Relaxed structures from a DFT study of these cases:
- C on Ga's site with added H near the interface of Al2O3 on cation-terminated In0.5Ga0.5As(001)
- C on Ga's site near the interface of Al2O3 on cation-terminated In0.5Ga0.5As(001)

They can include metastable forms and reference structures, such as a clean host or a free molecule. Learned potentials proposed many of the starting structures, and made any amorphous part.

A periodic cell (Al58As48CGa27H2In28O98, charge +3), relaxed in r2SCAN:
262
Lattice="11.849 0 0 0 11.7451 0 0.4268 0.5867 31.418" pbc="T T T"
In 6.511 5.639 0.015
In 0.467 0.119 0.061
Ga 9.08 3.144 0.102
O 7.884 10.603 0.145
Ga 2.651 3.315 0.244
In 11.419 6.602 0.27
In 6.128 0.049 0.478
Ga 2.898 9.155 0.85
Ga 8.967 9.272 0.862
As 4.386 4.721 1.53
As 7.652 1.798 1.674
As 10.258 4.702 1.67
As 1.689 1.655 1.836
As 1.547 7.446 1.834
As 7.534 7.453 1.76
As 10.556 10.762 1.9
As 4.419 10.599 2.018
In 0.044 3.196 3.119
In 5.922 3.24 3.087
Ga 9.02 0.338 3.232
Ga 8.881 6.047 3.249
Ga 3.102 6.054 3.195
In 5.991 8.93 3.291
In 0.08 9.083 3.323
Ga 3.006 0.317 3.4
As 1.698 4.588 4.649
As 7.636 10.496 4.643
As 4.464 1.758 4.738
As 10.325 1.796 4.728
As 7.532 4.586 4.711
As 10.302 7.531 4.694
As 4.341 7.55 4.754
As 1.693 10.505 4.809
In 6.021 0.183 6.142
In 0.099 6.07 6.116
Ga 8.959 9.025 6.138
In 11.897 0.264 6.173
Ga 3.037 3.162 6.176
Ga 8.923 3.163 6.185
In 5.983 6.087 6.173
Ga 3.027 9.029 6.238
As 10.352 4.593 7.627
As 7.599 7.56 7.642
As 10.311 10.497 7.631
As 7.603 1.646 7.658
As 1.686 1.679 7.68
As 4.398 4.611 7.658
As 1.655 7.533 7.66
As 4.401 10.503 7.681
Ga 8.989 6.058 9.043
Ga 8.955 0.182 9.12
In 5.985 3.109 9.089
In 11.907 3.116 9.139
Ga 3.029 6.063 9.087
In 5.989 9.015 9.11
In 11.894 9.02 9.079
Ga 3.023 0.199 9.16
As 7.643 4.568 10.533
As 4.445 1.648 10.635
As 1.687 4.593 10.586
As 4.39 7.51 10.568
As 10.362 7.474 10.551
As 7.614 10.44 10.608
As 1.574 10.482 10.636
As 10.313 1.631 10.664
Ga 3.016 3.103 12.022
In 6.029 6.017 11.96
Ga 8.898 8.819 11.958
Ga 2.986 8.969 11.965
In 6.112 0.225 12.099
Ga 9.06 3.24 12.061
In 11.992 6.079 12.059
In 11.836 11.91 12.219
As 4.493 4.524 13.447
As 4.364 10.47 13.35
As 7.608 7.396 13.524
As 1.649 1.717 13.584
As 10.386 4.667 13.579
As 1.711 7.554 13.574
As 10.182 10.129 13.592
As 7.735 1.733 13.676
In 6.047 9.093 14.727
Ga 3.218 6.077 14.846
Ga 3.041 11.866 14.831
C 8.71 0.824 15.057
In 11.737 3.041 15.099
In 6.002 3.214 15.13
Ga 9.063 6.104 15.102
In 11.772 8.705 15.146
As 8.39 10.634 15.251
As 1.995 4.359 16.199
As 1.458 10.632 16.23
As 10.078 1.285 16.291
As 4.682 1.27 16.363
As 4.52 7.644 16.386
As 7.683 4.577 16.594
As 10.377 7.313 16.842
Ga 8.951 9.238 17.432
Ga 2.853 9.095 17.479
Ga 3.218 2.719 17.638
In 6.506 6.609 17.76
Ga 8.914 2.829 17.93
In 1.671 5.785 18.218
O 1.573 7.864 18.192
O 7.345 8.472 18.175
In 5.992 0.781 18.63
O 1.717 2.085 18.645
In 1.304 11.749 18.59
H 10.025 3.45 18.807
O 7.924 1.546 18.927
O 4.403 3.375 18.923
O 2.918 10.258 18.986
O 8.794 10.345 18.998
O 3.395 6.027 19.516
O 4.145 0.835 19.697
O 6.098 5.966 19.733
Al 0.933 8.39 19.716
Al 7.274 9.482 19.664
O 5.81 10.52 19.672
O 0.817 4.692 19.783
Al 4.696 4.87 19.768
O 11.342 9.343 19.762
Al 1.196 2.987 20.095
Al 10.214 10.78 20.102
O 11.796 11.761 20.115
Al 4.076 10.873 20.191
O 11.894 7.144 20.647
Al 4.355 2.332 20.712
Al 8.093 1.536 20.768
O 6.29 2.2 20.812
O 11.51 2.586 20.823
O 2.331 8.396 20.835
Al 3.172 6.893 21.032
O 9.648 0.593 21.084
O 2.647 3.029 21.128
O 7.225 8.333 21.074
Al 0.482 5.593 21.262
Al 6.274 6.81 21.331
O 4.851 4.082 21.354
Al 10.909 8.499 21.429
O 9.529 9.723 21.411
O 8.594 3.177 21.453
Al 11.472 0.946 21.717
O 3.247 10.667 21.801
Al 10.325 3.368 21.942
Al 6.753 3.738 21.884
O 4.631 7.01 21.944
O 7.404 11.971 21.894
O 2.169 5.739 21.971
O 4.347 1.227 22.239
O 10.948 5.016 22.194
O 6.975 5.502 22.306
O 1.314 1.007 22.416
Al 2.174 9.314 22.394
Al 3.048 4.17 22.491
O 9.845 7.508 22.461
Al 8.431 8.671 22.48
O 0.355 9.192 22.474
Al 6.033 1.076 22.645
Al 9.026 11.529 22.806
Al 2.899 12.115 22.904
O 10.888 11.517 23.058
O 11.047 2.368 23.223
O 6.568 2.71 23.303
Al 10.261 6.136 23.488
O 1.598 3.838 23.611
O 2.878 8.147 23.566
O 4.187 4.813 23.689
O 8.546 10.029 23.681
Al 1.104 2.128 23.834
O 7.57 7.753 23.772
Al 11.859 10.321 23.838
O 8.869 1.235 23.914
Al 3.807 6.617 23.863
Al 7.263 6.046 24.021
O 1.859 10.423 24.023
O 8.954 5.233 24.206
O 6.228 0.487 24.381
O 2.822 1.367 24.395
O 11.761 6.443 24.402
Al 7.368 1.826 24.597
O 5.307 6.868 24.728
Al 1.17 5.189 24.755
Al 10.334 1.724 24.899
Al 2.434 9.037 25.054
Al 8.175 8.982 25.096
O 12.112 1.495 25.235
Al 5.062 4.667 25.247
O 6.813 4.813 25.205
O 2.637 6.011 25.236
O 11.041 9.608 25.214
O 6.374 9.583 25.39
O 9.472 7.598 25.506
Al 8.558 4.19 25.692
Al 11.42 7.838 25.695
O 10.266 3.413 25.754
Al 3.718 1.5 25.926
Al 5.419 8.204 25.912
Al 6.106 11.26 25.872
O 4.66 3.053 25.964
O 7.856 2.57 26.057
O 1.268 8.374 26.165
O 3.747 8.802 26.173
O 9.754 0.541 26.254
O 1.05 4.356 26.313
O 4.59 11.826 26.537
O 8.612 9.734 26.686
Al 10.294 10.553 26.701
Al 0.755 1.089 26.853
O 4.546 5.389 26.886
Al 2.641 5.143 27.041
O 11.154 6.623 27.026
Al 9.384 6.697 27.034
O 12.102 11.214 27.05
O 2.408 1.525 27.146
Al 11.426 3.707 27.094
O 6.609 7.496 27.066
O 8.742 5.082 27.235
O 6.963 12.096 27.213
Al 8.476 1.315 27.37
Al 2.618 8.146 27.57
Al 4.879 3.692 27.744
O 11.555 2.108 27.865
O 1.929 6.507 27.96
Al 7.65 8.871 28.034
Al 5.626 6.362 28.114
O 3.127 3.849 28.217
O 10.835 9.479 28.198
Al 12.118 6.251 28.433
O 4.194 7.602 28.354
O 6.066 9.735 28.422
Al 5.434 12.13 28.376
O 4.927 2.116 28.464
O 8.827 2.703 28.523
O 6.29 4.644 28.454
O 8.88 7.497 28.453
Al 12.225 10.445 28.608
Al 8.036 4.253 28.713
O 11.761 4.538 28.684
O 1.978 9.563 28.659
Al 3.097 1.984 28.785
O 9.249 12.079 28.813
Al 10.569 1.442 29.229
O 3.728 11.931 29.164
Al 5.202 8.59 29.418
Al 10.005 8.502 29.458
O 8.451 9.533 29.515
O 6.183 7.132 29.738
O 11.448 7.22 29.671
O 11.761 11.8 29.711
Al 3.031 10.496 29.761
Al 8.097 11.189 29.8
O 6.534 12.046 29.845
O 1.719 2.164 29.924
Al 0.632 3.569 30.027
O 8.323 4.764 30.437
O 10.888 2.704 30.568
O 4.177 9.388 30.575
H 4.117 3.255 30.688
O 1.484 4.672 31.086
O 10.445 8.809 31.19
O 2.128 10.773 31.244

A periodic cell (Al58As48CGa27H2In28O98, charge +1), relaxed in r2SCAN:
262
Lattice="11.849 0 0 0 11.7451 0 0.4268 0.5867 31.418" pbc="T T T"
In 6.52 5.638 0.014
In 0.485 0.105 0.07
Ga 9.09 3.131 0.093
O 7.896 10.586 0.14
Ga 2.67 3.303 0.245
In 11.424 6.601 0.264
In 6.146 0.043 0.478
Ga 2.925 9.144 0.857
Ga 8.983 9.262 0.864
As 4.409 4.711 1.533
As 7.68 1.784 1.677
As 10.281 4.688 1.664
As 1.717 1.644 1.838
As 1.568 7.433 1.829
As 7.559 7.441 1.766
As 10.58 10.742 1.901
As 4.448 10.587 2.023
In 0.077 3.19 3.129
In 5.956 3.237 3.096
Ga 9.058 0.323 3.245
Ga 3.128 6.047 3.204
Ga 8.914 6.035 3.257
In 6.03 8.927 3.308
In 0.117 9.074 3.336
Ga 3.04 0.31 3.41
As 4.506 1.749 4.743
As 10.367 1.781 4.734
As 1.732 4.582 4.663
As 7.568 4.579 4.72
As 10.341 7.517 4.702
As 7.678 10.486 4.663
As 4.377 7.542 4.758
As 1.731 10.499 4.817
In 0.134 6.062 6.148
In 6.071 0.186 6.168
In 0.1 0.261 6.202
Ga 8.967 3.15 6.196
Ga 3.087 3.159 6.192
In 6.024 6.086 6.196
Ga 9.007 9.008 6.167
Ga 3.076 9.028 6.253
As 10.385 4.572 7.641
As 10.362 10.488 7.647
As 7.651 1.648 7.679
As 1.75 1.679 7.696
As 4.449 4.605 7.677
As 1.71 7.533 7.668
As 7.644 7.544 7.67
As 4.462 10.495 7.695
Ga 9.013 0.177 9.147
In 6.052 3.126 9.133
Ga 9.019 6.016 9.088
Ga 3.084 6.067 9.113
In 11.96 9.019 9.107
Ga 3.106 0.207 9.188
In 11.963 3.111 9.159
In 6.06 9.025 9.152
As 10.414 7.448 10.529
As 7.686 4.544 10.629
As 1.726 4.613 10.59
As 4.47 7.502 10.589
As 7.683 10.448 10.65
As 1.666 10.486 10.639
As 10.386 1.616 10.663
As 4.531 1.655 10.675
Ga 3.078 3.137 12.024
Ga 9.02 8.818 11.974
Ga 3.081 8.98 11.985
Ga 9.087 3.113 12.15
In 6.068 6.018 12.061
In 0.168 6.08 12.09
In 6.235 0.27 12.188
In 11.891 11.873 12.223
As 4.463 10.484 13.374
As 1.693 1.738 13.529
As 4.455 4.57 13.52
As 1.776 7.561 13.549
As 10.435 4.624 13.583
As 7.705 7.423 13.555
As 10.29 10.133 13.57
As 7.813 1.723 13.867
In 6.194 9.166 14.78
Ga 3.101 11.927 14.785
Ga 3.168 6.096 14.944
In 11.944 3.141 15.116
In 6.028 3.209 15.091
Ga 9.079 6.009 15.111
In 11.904 8.78 15.091
As 8.515 10.709 15.367
C 8.572 0.843 15.487
As 1.552 10.684 16.19
As 4.586 7.692 16.335
As 4.557 1.423 16.362
As 10.12 1.632 16.454
As 1.834 4.666 16.463
As 7.637 4.615 16.613
As 10.439 7.347 16.754
Ga 2.928 9.107 17.39
Ga 8.968 9.241 17.429
Ga 3.079 2.879 17.646
In 6.461 6.604 17.781
In 0.351 0.506 17.971
Ga 8.867 2.947 18.06
O 1.579 8.02 18.128
O 7.392 8.436 18.17
In 0.633 6.166 18.293
In 5.961 0.748 18.515
O 1.56 2.152 18.556
O 4.35 3.353 18.94
O 7.854 1.571 18.954
O 8.792 10.343 18.982
H 9.688 3.755 19.094
O 2.839 10.055 19.07
O 3.336 6.039 19.496
Al 1.37 9.003 19.561
Al 7.258 9.457 19.644
O 5.775 10.475 19.602
O 4.169 0.802 19.671
Al 4.588 4.891 19.749
O 6.055 5.932 19.743
O 0.72 4.657 19.774
O 11.528 9.412 19.779
O 11.655 11.852 19.932
Al 1.131 2.984 20.064
Al 10.214 10.728 20.085
Al 4.015 10.855 20.142
O 11.844 7.03 20.445
Al 4.313 2.327 20.651
Al 8.029 1.53 20.779
O 11.451 2.56 20.825
O 6.248 2.229 20.87
O 2.296 8.367 20.926
Al 3.106 6.849 20.985
O 9.577 0.542 21.114
O 2.583 2.996 21.089
O 7.196 8.305 21.061
Al 0.455 5.574 21.246
Al 6.211 6.797 21.323
Al 11.023 8.4 21.283
O 9.575 9.571 21.287
O 4.759 4.086 21.353
O 8.556 3.15 21.508
Al 11.426 0.911 21.644
O 3.216 10.659 21.796
Al 6.696 3.741 21.898
O 7.344 11.979 21.921
Al 10.292 3.35 21.956
O 2.125 5.714 21.989
O 4.565 6.98 21.958
O 4.292 1.26 22.22
O 10.953 4.976 22.226
O 6.926 5.499 22.314
O 1.258 0.972 22.385
Al 3.047 4.145 22.444
O 9.914 7.46 22.423
Al 8.5 8.61 22.413
Al 2.171 9.285 22.448
O 0.349 9.115 22.477
Al 5.976 1.117 22.63
Al 8.987 11.555 22.807
Al 2.866 12.123 22.849
O 10.867 11.477 23.006
O 11.014 2.357 23.244
O 6.516 2.734 23.34
Al 10.267 6.111 23.484
O 1.605 3.792 23.606
O 2.892 8.139 23.617
O 8.578 10 23.607
O 4.172 4.788 23.686
O 7.614 7.738 23.744
Al 1.054 2.101 23.8
Al 3.825 6.603 23.808
Al 11.818 10.264 23.793
O 8.84 1.218 23.945
Al 7.241 6.047 24.018
O 1.81 10.38 24.04
O 8.941 5.228 24.212
O 6.182 0.497 24.381
O 2.788 1.311 24.38
O 11.763 6.414 24.417
Al 7.332 1.826 24.6
Al 1.184 5.158 24.727
O 5.325 6.869 24.69
Al 10.315 1.723 24.907
Al 8.195 8.974 25.042
Al 2.42 9.025 25.081
O 12.093 1.487 25.233
Al 5.049 4.626 25.226
O 6.798 4.81 25.21
O 2.642 5.983 25.236
O 11.034 9.588 25.211
O 6.38 9.577 25.36
O 9.479 7.586 25.503
Al 8.539 4.186 25.689
Al 11.422 7.808 25.688
O 10.246 3.402 25.773
Al 3.703 1.464 25.895
Al 5.419 8.197 25.877
Al 6.099 11.25 25.857
O 4.647 3.019 25.956
O 7.839 2.562 26.061
O 1.262 8.354 26.195
O 3.748 8.785 26.195
O 9.754 0.53 26.266
O 1.045 4.338 26.302
O 4.585 11.806 26.54
O 8.609 9.724 26.653
Al 10.297 10.536 26.683
Al 0.753 1.071 26.836
O 4.548 5.367 26.871
Al 2.637 5.127 27.012
O 11.147 6.601 27.03
Al 9.381 6.683 27.023
O 12.106 11.196 27.046
O 2.407 1.5 27.134
Al 11.429 3.689 27.088
O 6.588 7.493 27.056
O 8.72 5.079 27.236
O 6.963 12.078 27.207
Al 8.471 1.311 27.371
Al 2.619 8.118 27.579
Al 4.873 3.673 27.732
O 11.561 2.089 27.864
O 1.93 6.478 27.963
Al 7.644 8.868 28.004
Al 5.616 6.348 28.102
O 3.121 3.828 28.199
O 10.831 9.47 28.191
Al 12.117 6.229 28.428
O 8.873 7.493 28.436
O 4.186 7.572 28.38
O 6.057 9.728 28.409
Al 5.434 12.11 28.367
O 4.928 2.1 28.465
O 8.797 2.697 28.524
O 6.275 4.634 28.46
Al 12.229 10.423 28.6
Al 8.021 4.248 28.711
O 11.764 4.517 28.683
O 1.978 9.54 28.673
Al 3.097 1.964 28.766
O 9.255 12.079 28.824
Al 10.599 1.409 29.232
O 3.727 11.912 29.158
Al 9.997 8.491 29.444
Al 5.209 8.576 29.411
O 8.445 9.527 29.491
O 6.198 7.124 29.731
O 11.445 7.203 29.664
O 11.779 11.773 29.714
Al 3.037 10.478 29.765
Al 8.101 11.18 29.797
O 6.536 12.03 29.844
O 1.728 2.142 29.918
Al 0.646 3.55 30.021
O 8.329 4.758 30.435
O 10.901 2.684 30.562
O 4.193 9.377 30.574
H 4.131 3.255 30.679
O 1.5 4.651 31.082
O 10.446 8.803 31.172
O 2.15 10.762 31.256

A periodic cell (Al58As48CGa27H2In28O98, charge +2, net moment 1 μB), relaxed in r2SCAN:
262
Lattice="11.849 0 0 0 11.7451 0 0.4268 0.5867 31.418" pbc="T T T"
In 6.514 5.626 0.02
In 0.454 0.12 0.054
Ga 9.085 3.131 0.101
O 7.884 10.598 0.125
Ga 2.647 3.303 0.242
In 11.419 6.592 0.262
In 6.129 0.045 0.463
Ga 8.965 9.267 0.849
Ga 2.897 9.163 0.854
As 4.384 4.711 1.532
As 7.654 1.786 1.676
As 10.262 4.692 1.67
As 1.683 1.648 1.835
As 1.548 7.443 1.827
As 7.538 7.447 1.761
As 10.552 10.751 1.898
As 4.429 10.598 2.02
In 0.046 3.185 3.133
In 5.923 3.231 3.09
Ga 9.021 0.323 3.242
Ga 3.102 6.05 3.198
Ga 8.884 6.037 3.252
In 5.996 8.923 3.3
In 0.079 9.074 3.323
Ga 3.006 0.31 3.402
As 4.464 1.75 4.742
As 10.323 1.784 4.74
As 1.699 4.585 4.661
As 7.532 4.578 4.715
As 10.305 7.518 4.701
As 7.64 10.481 4.664
As 4.344 7.543 4.762
As 1.693 10.495 4.809
In 0.095 6.059 6.138
In 6.023 0.181 6.155
In 11.897 0.245 6.185
Ga 3.043 3.156 6.187
Ga 8.923 3.156 6.198
In 5.985 6.076 6.188
Ga 3.028 9.024 6.247
Ga 8.963 8.999 6.162
As 10.335 4.591 7.649
As 7.604 1.638 7.675
As 1.68 1.676 7.682
As 4.409 4.598 7.677
As 1.662 7.525 7.672
As 7.602 7.533 7.674
As 4.403 10.498 7.69
As 10.321 10.469 7.651
In 6.007 3.113 9.126
In 11.895 3.106 9.145
Ga 8.981 6.032 9.113
Ga 3.036 6.054 9.105
In 5.995 9.011 9.123
In 11.9 8.989 9.117
Ga 8.955 11.897 9.13
Ga 3.024 0.205 9.164
As 4.437 1.656 10.641
As 7.655 4.526 10.632
As 1.666 4.595 10.581
As 4.41 7.5 10.578
As 10.359 7.462 10.607
As 7.613 10.427 10.631
As 1.6 10.47 10.643
As 10.309 1.603 10.657
Ga 3.009 3.127 12.018
In 6.041 6.029 12.014
Ga 8.925 8.847 12.026
Ga 3.009 8.959 11.982
In 11.964 6.021 12.11
In 6.082 11.954 12.101
Ga 9.037 3.093 12.16
In 11.85 11.91 12.201
As 4.417 10.414 13.387
As 1.679 1.687 13.546
As 4.386 4.628 13.459
As 10.429 4.516 13.635
As 7.661 7.381 13.583
As 1.681 7.57 13.557
As 10.138 10.259 13.64
As 7.561 1.7 13.776
In 6.127 9.092 14.82
Ga 3.074 11.857 14.803
Ga 3.204 6.199 14.913
In 5.919 3.307 15.062
Ga 9.033 5.912 15.1
In 11.779 8.799 15.075
In 11.993 3.074 15.173
As 8.397 10.704 15.425
C 8.092 0.864 15.459
As 1.513 10.608 16.191
As 4.57 1.376 16.324
As 2.022 4.562 16.312
As 4.57 7.675 16.445
As 7.707 4.446 16.621
As 10.406 7.28 16.738
Ga 8.553 1.93 17.122
As 10.942 1.871 17.273
Ga 2.836 9.075 17.5
Ga 8.969 9.188 17.51
Ga 3.199 2.849 17.658
In 6.527 6.507 17.769
In 0.746 5.968 18.006
H 11.039 3.102 18.145
O 1.542 7.897 18.204
O 7.38 8.385 18.193
In 5.848 0.659 18.53
In 1.126 11.861 18.47
O 1.786 2.127 18.675
O 7.815 1.334 18.774
O 4.45 3.353 18.938
O 2.739 10.237 19.026
O 8.768 10.295 19.046
O 3.422 6.038 19.51
O 5.7 10.409 19.607
O 4.125 0.793 19.716
O 0.752 4.732 19.73
O 6.132 5.931 19.75
Al 1.027 8.52 19.737
O 11.318 9.326 19.736
Al 7.214 9.437 19.655
Al 4.671 4.887 19.76
Al 1.213 3.047 20.072
Al 10.219 10.766 20.116
Al 3.972 10.83 20.177
O 11.831 11.7 20.165
Al 8.079 1.505 20.644
O 11.953 7.18 20.603
Al 4.371 2.343 20.662
O 6.317 2.191 20.764
O 11.528 2.575 20.776
O 2.387 8.418 20.885
O 9.645 0.592 21.025
Al 3.197 6.881 20.984
O 2.652 3.068 21.111
O 7.218 8.323 21.083
Al 0.524 5.627 21.232
O 8.618 3.159 21.34
O 4.876 4.074 21.345
Al 6.267 6.792 21.335
Al 10.924 8.49 21.4
O 9.553 9.729 21.445
Al 11.492 0.942 21.691
Al 6.774 3.727 21.814
O 3.246 10.688 21.838
O 7.406 11.944 21.829
Al 10.337 3.362 21.879
O 2.183 5.752 21.972
O 4.632 7.01 21.975
O 10.978 5.015 22.143
O 4.367 1.283 22.218
O 7.011 5.486 22.285
O 1.324 1.026 22.405
O 9.854 7.487 22.43
Al 2.186 9.323 22.437
Al 3.076 4.181 22.476
Al 8.438 8.659 22.474
O 0.359 9.189 22.456
Al 6.061 1.091 22.579
Al 9.021 11.511 22.76
Al 2.929 0.433 22.864
O 10.886 11.524 23.04
O 11.047 2.379 23.187
O 6.618 2.714 23.25
Al 10.298 6.11 23.442
O 1.612 3.843 23.601
O 2.883 8.16 23.606
O 4.199 4.827 23.679
O 8.529 10.022 23.675
Al 1.108 2.141 23.815
Al 3.816 6.63 23.822
O 7.572 7.731 23.765
Al 11.845 10.314 23.822
O 8.874 1.216 23.878
Al 7.34 6.01 23.981
O 1.82 10.402 24.057
O 9 5.206 24.18
O 6.234 0.491 24.334
O 2.832 1.384 24.377
O 11.768 6.439 24.39
Al 7.379 1.825 24.553
Al 1.185 5.186 24.743
O 5.27 6.852 24.77
Al 10.337 1.708 24.858
Al 2.415 9.039 25.086
Al 8.162 8.973 25.088
O 12.113 1.493 25.209
Al 5.073 4.75 25.244
O 6.839 4.832 25.193
O 2.647 5.999 25.243
O 11.028 9.595 25.2
O 6.357 9.577 25.384
O 9.458 7.59 25.509
O 10.267 3.392 25.741
Al 8.571 4.175 25.68
Al 11.411 7.826 25.689
Al 6.103 11.27 25.829
Al 3.731 1.534 25.902
O 4.663 3.098 25.947
Al 5.398 8.204 25.924
O 7.856 2.557 26.025
O 9.756 0.53 26.227
O 1.252 8.361 26.189
O 3.731 8.815 26.21
O 1.046 4.353 26.303
O 4.596 11.85 26.504
O 8.603 9.727 26.679
Al 10.288 10.543 26.684
Al 0.759 1.081 26.825
O 4.55 5.406 26.913
Al 2.642 5.144 27.027
O 11.146 6.608 27.018
Al 9.378 6.686 27.03
O 12.101 11.208 27.038
O 2.41 1.529 27.12
Al 11.427 3.694 27.077
O 6.594 7.506 27.083
O 8.747 5.066 27.227
O 6.964 12.085 27.187
Al 8.477 1.305 27.338
Al 2.611 8.139 27.59
Al 4.881 3.699 27.728
O 11.559 2.096 27.848
O 1.927 6.495 27.968
Al 7.644 8.868 28.028
Al 5.62 6.365 28.133
O 3.125 3.844 28.205
O 10.832 9.472 28.187
Al 5.437 12.128 28.349
O 4.927 2.116 28.439
Al 12.113 6.237 28.422
O 4.185 7.604 28.386
O 6.067 9.742 28.436
O 8.827 2.689 28.503
O 6.295 4.643 28.46
O 8.874 7.487 28.451
Al 12.218 10.442 28.598
Al 8.038 4.241 28.706
O 11.755 4.524 28.673
O 1.968 9.561 28.674
Al 3.096 1.983 28.76
O 9.249 12.067 28.786
O 3.729 11.927 29.139
Al 10.564 1.435 29.207
Al 10.002 8.493 29.448
Al 5.203 8.596 29.43
O 8.453 9.527 29.506
O 11.443 7.206 29.663
O 11.753 11.793 29.704
O 6.183 7.135 29.755
Al 3.031 10.502 29.761
Al 8.093 11.185 29.779
O 6.538 12.058 29.826
O 1.722 2.154 29.909
Al 0.633 3.557 30.012
O 8.329 4.748 30.433
O 10.887 2.692 30.556
O 4.179 9.401 30.582
H 4.117 3.248 30.688
O 1.481 4.659 31.078
O 10.444 8.8 31.181
O 2.136 10.789 31.248
